Crystal & Symmetry & System & Theory & Remark & Result \\
\hline
(101)-oriented alpha-cristobalite SiO2 with 4.9 Q3 Si-OH surface sites per nm² & - & band of the Mo-O stretch of O bonded to Mo (mixed with the Si-O stretch of O bonded to Mo and Si; the lower in wavenumber of 2 such; one mode per cell) at the reacting site after the step O-MoOCl3* + H → O-MoOCl2* + HCl (earlier: MoOCl4 binds at O-H and loses Cl as HCl), 1.6 nm² surface cell & GGA-PBEsol & not checked against measurements; the product may have lower forms & I_IR per cell (E ⊥ surface) 370 km/mol \\
zinc-blende SiGe & #216 & phosphorus substitutional on germanium (P_Ge), an ordered alloy, charge +1, Td symmetry, local vibrational mode: the highest of 2, 3-fold degenerate & HSE06 at r²SCAN's lattice & - & harmonic frequency calculated in the 64-atom host supercell with one k-point 435 cm^-1 \\
H-covered AlN(0001)-2×2 with N adatoms & - & neutral B atom on Al's site, 1.00 nm² cell & RPBE//r²SCAN+rVV10 & r2SCAN+rVV10 missed its lab check & segregation energy from the fifth atomic layer to a covered site in the top atomic layer (negative if favorable) -0.97 eV \\
SiI3CH3_ad → CH3_ad + SiI3_ad on ZrSi2(021) (Si-term., c < a < b) & - & - & RPBE//rev-vdW-DF2 & not checked against measurements & ΔE of reaction with adsorbates at infinite separation -0.96 eV \\
NF3 adsorbed on fluorinated β-Ga2O3(010), with 2.9 terminal F and 8.7 bridging F per nm² & - & coverage 0.73 per nm², intact & r²SCAN+rVV10 & not checked against measurements; the surface is metastable, as it has a lower form & energy of adsorption, negative when adsorption is favorable -0.55 eV \\
adsorbed Ir monomer on Al(111) stretched biaxially by 3% & - & - & transition-state theory on r²SCAN+rVV10 & not checked against measurements; the adatom is metastable, as it's lower once it enters or rearranges the surface; it's partly embedded in the top layer; the prefactor is assumed, and may be tenfold off; only a scale, as the barrier is under 3 kT & adatom-surface atom exchange rate per path at 25 °C 2.5e+12 s⁻¹; adatom-surface atom exchange rate per path at 100 °C 3.8e+12 s⁻¹; adatom-surface atom exchange rate per path at 250 °C 6.5e+12 s⁻¹; adatom-surface atom exchange rate per path at 400 °C 9.4e+12 s⁻¹ \\
amorphous In-Ga-Zn oxide (In:Ga:Zn = 1:4:1) & - & Ga atom (bonded to 5 O; 3.32 Å from the defect) at an O vacancy holding one H (charge -1; as H on metal; the missing O was bonded to 1 In and 2 Ga; nearest metals In at 1.7 Å, Ga at 1.9 Å, Ga at 1.9 Å, Ga at 3.2 Å and Ga at 3.6 Å) & HSE06 on r²SCAN geometries & such values missed their lab check; a learned potential made the glass; metals trap two of the electrons, and in HSE06 such forms are almost never as stable as charge +1; the sign means little, as η is near 1 & C_Q (e²qQ/h) of ⁷¹Ga -14.8 MHz \\
the gas-phase protolysis AlH2(C2H5) + H2 → AlH3 + C2H6 & - & - & PBE0-D3(BJ)//ωB97X-D3(BJ) & - & enthalpy of reaction at 298 K -22.0 kJ mol⁻¹ \\
interstitial H in amorphous In-Ga-Sn-Zn oxide (In:Ga:Sn:Zn = 2:1:1:2) & - & mean over sites & HSE06 (relaxed in HSE06) & a learned potential made the glass; probably too shallow; leaves out levels buried in the valence band, so may be too shallow & occupied KS level of H measured from the conduction-band minimum, q = -1 -1.96 eV \\
acetic acid adsorbed on Si(111), with one OH on each top Si atom & - & undissociated, 0.87 molecules/nm² & r²SCAN+rVV10 & not checked against measurements; an idealized termination & energy of adsorption, negative when adsorption is favorable -0.84 eV \\
ZrB2 & P6/mmm & Sc on Zr's site & RPBE on r²SCAN geometries & not checked against measurements; may not be converged with the cell's size & dissolution energy of Sc with elemental bulk Sc and Zr as reference states 0.15 eV \\
TiSi & #62 & V_Si–S complex & PBEsol on rescaled r²SCAN geometries & not checked against measurements & base-10 logarithm of the number of vacancies per host atom needed to bind half of the sulfur atoms at 100 °C -73.1; base-10 logarithm of the number of vacancies per host atom needed to bind half of the sulfur atoms at 400 °C -40.8; base-10 logarithm of the number of vacancies per host atom needed to bind half of the sulfur atoms at 800 °C -25.9 \\
one fluorine atom on free-standing monolayer hexagonal BN with a 21.8° tilt boundary made of pentagons and heptagons, with B–B bonds & - & binding site reached from the side opposite the upper one, the two sides of the relaxed defect differing & HSE06-D3(BJ) on r²SCAN+rVV10 geometries & the gap may be that of the cell's other boundary & calculated E_gap(Γ) for a sheet supercell of 96 atoms 2.69 eV \\
sapphire (Al2O3) & - & vacancy–calcium complex (V_O–Ca_Al), charge 0, spin 1/2, about C1 symmetry, nucleus: O with 4 Al at 1.87 to 2.04 Å, 1.95 Å from the atom with the most spin & PBEsol on HSE06 geometries & - & isotropic ¹⁷O hyperfine constant A_iso -19.8 MHz; anisotropic ¹⁷O hyperfine coupling constant b (A∥ = a + 2b) -4.18 MHz; ¹⁷O quadrupolar coupling constant C_Q 1.38 MHz; integrated spin magnetization in the atom's Voronoi volume 0.033 electrons \\
surface reaction SiH3N(CH3)2* → SiH2N(CH3)2* + H* on CsCl-type RuSi (110), Ru/Si-terminated, carrying 12.3 F per nm² beforehand & - & supercell area of 0.97 nm² & r²SCAN+rVV10//rev-vdW-DF2 & the same calculation in rev-vdW-DF2 missed its lab check on clean surfaces' barriers; the layer has a lower arrangement that the search missed; the surface itself rearranges; counts from the reactant's rearranged layer; may include a further rebuilding of the surface & change in apparent activation energy relative to the clean surface, both measured from the gas phase 1.14 eV \\
WCl5* → WCl4* + Cl* step on Si-terminated t-WSi2(112) at a N(CH3)2 precoverage of 3.2 nm⁻² & - & supercell area of 1.24 nm² & harmonic transition-state theory on RPBE//rev-vdW-DF2 & only an estimate, as no saddle converged; may be too fast, as any rise to the separated fragments isn't counted; the reactant is unbound in this method, so this means little & base-10 logarithm of the forward reaction rate constant in s⁻¹ at 200 °C 10.6; base-10 logarithm of the forward reaction rate constant in s⁻¹ at 300 °C 10.9; base-10 logarithm of the forward reaction rate constant in s⁻¹ at 400 °C 11.1 \\
O vacancy with added 2 F near the interface of HfO2/SiO2 on Si(001) & - & in amorphous SiO2, 0.1 Å from interface 1, where the upper (001) face of Si meets SiO2 & HSE & one site in one model; not checked against measurements & binding energy (positive if bound) relative to 2 separate atoms of interstitial F 6.5 Å into the Si (Fermi level at the VBM of Si) 2.79 eV; binding energy (positive if bound) relative to 2 separate atoms of interstitial F 6.5 Å into the Si (Fermi level at mid-gap of Si) 3.92 eV; binding energy (positive if bound) relative to 2 separate atoms of interstitial F 6.5 Å into the Si (Fermi level at the CBM of Si) 3.99 eV \\
clean InP(110) surface & - & recoil ejection of In from the surface, T = 0 K, cell area A = 1.47 nm², outward recoil ⊥ surface, In bound to 3 substrate P atoms, height −0.64 Å relative to the topmost atom & r²SCAN molecular dynamics & not checked against measurements; from the kinematics of one elastic head-on hit from behind, so not a sputtering threshold & He ion energy at which the maximum energy transfer equals the threshold recoil energy 50.7 eV; Ne ion energy at which the maximum energy transfer equals the threshold recoil energy 13.0 eV; Ar ion energy at which the maximum energy transfer equals the threshold recoil energy 8.63 eV; Kr ion energy at which the maximum energy transfer equals the threshold recoil energy 6.77 eV; Xe ion energy at which the maximum energy transfer equals the threshold recoil energy 6.64 eV; knock-on threshold (incident electron energy) 273 keV \\
Ge4Se3S & #2 & interstitial titanium (Ti_i), alloy with ordered site occupancies & r²SCAN+rVV10 with HSE06 band edges & a lower state may be missing; such peaks were too low in GaN & peak photon energy emitted if hole capture by the 0 charge state is radiative 0.67 eV \\
the gas-phase reaction MoCl4(NCMe)2 → MoCl4(NCMe) + MeCN & - & NCMe: acetonitrile & a collision-limit estimate on ωB97M(2)//PBE0-D3(BJ) & not checked against measurements & upper-limit estimate of log10(k_∞ / s⁻¹) at T = 200 °C 12.5 \\
Ni2Si & Pnma & W migration by the interstitial mechanism, axes b < a < c & optB86b-vdW on r²SCAN geometries & not checked against measurements; the whole cell distorts, so it may depend on the cell's size & migration energy along [010] 1.83 eV; 3D migration barrier 2.20 eV; highest saddle-point energy along the W diffusion path relative to bulk W 5.95 eV \\
the aqueous cleavage of the Si-O bond of Si-OH at a corner of the cube Si8O12, whose other corners bear H (a cluster model of SiO2) by HF & - & 3 further explicit waters, etchant at 1 mol/L, associative path & ωB97M-V/SMD//B3LYP-D4 & this method missed its lab check & maximum Gibbs energy rise from the reactants or any minimum to a later transition state at 25 °C 61.5 kJ mol⁻¹; log10 k (Eyring, per bond, k in s⁻¹, 25 °C, 1 M etchant) 2.0; per-bond log_10(k_TST/L mol⁻¹ s⁻¹) at 25 °C in the dilute limit 2.0 \\
single Ni adatom on clean GaAs(110) & - & - & rev-vdW-DF2 & the same calculation in r2SCAN+rVV10 missed its lab check on metal adatoms; the adatom is metastable, as it's lower once it enters or rearranges the surface; the program warned about an electronic state & adatom adsorption energy E_ads (gas-phase atom as zero, negative if bound) -2.936 eV \\
reaction Cu(P(CH3)3)Cp(g) + 2 [AlH(CH3)2]2(g) → CuAl(s) + Al(CH3)2Cp(g) + 2 Al(CH3)3(g) + P(CH3)3(g) + 2 H2(g) & - & - & r²SCAN+rVV10//rev-vdW-DF2 & this method missed its lab check, putting depositions too far uphill & reaction energy without zero-point or thermal corrections 0.35 eV; Gibbs free energy of reaction at 200 °C and 1 bar partial pressure of each gas -1.77 eV; Gibbs free energy of reaction at 300 °C and 1 bar partial pressure of each gas -2.17 eV; Gibbs free energy of reaction at 400 °C and 1 bar partial pressure of each gas -2.58 eV \\
adsorbate-free Cu(111) & - & C atom (bonded to 3 H and N; one of 6 alike) of intact adsorbed ZrCp(NMe2)3, at a coverage of 0.67/nm² & r²SCAN ΔSCF on r²SCAN+rVV10 geometries & not checked against measurements & C 1s XPS chemical shift vs. C bonded to 3 H and N in gas-phase CpZr[N(CH3)2]3 (adsorbate-free surface work function added) -0.43 eV; initial-state part of the C 1s shift (relative to C bonded to 3 H and N in gaseous ZrCp(NMe2)3, after adding the adsorbate-free surface's work function) 1.79 eV; final-state (screening) part of the C 1s shift (relative to C bonded to 3 H and N in gaseous ZrCp(NMe2)3, after adding the adsorbate-free surface's work function) -2.22 eV \\
amorphous SiO2 on an amorphous InGaZnO4 substrate (structural model 2) & - & O atom (bonded to 1 H at 0.97 Å, 1 Zn at 1.94 Å and 1 In at 2.15 Å; bonded to the added H; 1.8 Å into the amorphous InGaZnO4 from the interface) at Cu on Ga's site with added H (charge -1; 3.7 Å into the amorphous InGaZnO4 from the interface) in a stack & HSE & one small model of the interface; includes a wider rearrangement of the stack; a lower structure may be missing & ground-state O partial charge from intrinsic atomic orbitals -0.90 e \\
CH on Si-terminated TaSi2(10-12) with 15.7 preadsorbed Si atoms per nm² & - & supercell area of 1.53 nm² & rev-vdW-DF2 & the surface itself rearranges; the layer rearranges into a higher form than its reference, and a lower one may exist; an adsorbed state may be short-lived; the layer has a lower arrangement that the search missed; the layer is metastable & nearest surface Si distance from adsorbate C 1.88 Å; adsorbate C–H bond length 1.10 Å \\
Sr and Sn co-doped wurtzite GaN (4.17% and 4.17% of cation sites, respectively) & - & stress-free, one Ga44Sr2Sn2N48 SQS, homogeneous ferroelectric reversal along the path through the layered-hexagonal nonpolar reference & r²SCAN+rVV10 & - & mean displacement of the anion sublattice relative to the cation sublattice 1.281 Å; effective charge per anion over the polarisation reversal path -2.98 e \\
4H-SiC & #186 & interstitial ruthenium (Ru_i), total magnetic moment 1 μB for q = +1 and 0 μB for q = 0, metastable configuration at q = 0 & r²SCAN + one-dimensional multiphonon theory with HSE06 coupling & one charge is never the lowest (negative U); a lower electronic state was found; the carrier changes its orbital on the way; such values missed their lab check badly, and real capture can be far faster & σ_p (direct multiphonon, 300 K, q = 0) 1.7e-22 cm² \\
sinoite (Si2N2O) & - & oxygen–boron complex (O_N–B_Si), charge -1, spin 1/2, about C1 symmetry, nucleus: Si with 1 O at 1.64 Å, 3 N at 1.71 to 1.78 Å and 1 B at 2.27 Å, 2.27 Å from the atom with the most spin & DD-PBE0 on HSE06 geometries & this charge is never the stable one & integrated spin magnetization in the atom's Voronoi volume 0.113 electrons \\
O vacancy capturing one H in amorphous Sn-Zn-O (Sn:Zn = 2:1) & - & averaged over sites & HSE06 (relaxed in HSE06) + transition-state theory with r²SCAN prefactors & a learned potential made the glass; not checked against measurements & lg(k/s⁻¹) for the lowest-barrier H jump from metal to metal at 100 °C in charge state +1 -13.0; lg(k/s⁻¹) for the lowest-barrier H jump from metal to metal at 250 °C in charge state +1 -5.6; lg(k/s⁻¹) for the lowest-barrier H jump from metal to metal at 400 °C in charge state +1 -1.5 \\
amorphous In-Ga-Zn oxide (In:Ga:Zn = 2:1:1) & - & O atom (bonded to 3 In and 1 Ga; 3.71 Å from the defect) at interstitial H (charge -1; as H on metal; nearest metals In at 1.8 Å, Ga at 1.9 Å, Ga at 2.7 Å, Ga at 3.2 Å and In at 3.2 Å) & r²SCAN & not checked against measurements; a learned potential made the glass; the structure isn't a minimum in HSE06; usually not the lowest form at this charge; includes a lasting rearrangement of the glass; without the cell's charged background, about 0.2 eV higher per unit of positive charge; with the core hole its sign may differ & O 1s binding energy shift in the initial-state approximation, relative to the O mean in the pristine film 0.10 eV; initial-state oxygen 1s core-electron binding energy minus that of the same atom without the defect -0.02 eV \\